Calculated properties

RuHF4* + H* → RuF4* + H2* on Ru(0001); rev-vdW-DF2 (remark: this method missed its lab check; a much lower path may exist; DFT didn't follow the whole path); transition-state energy relative to the separately adsorbed reactants 1.22 eV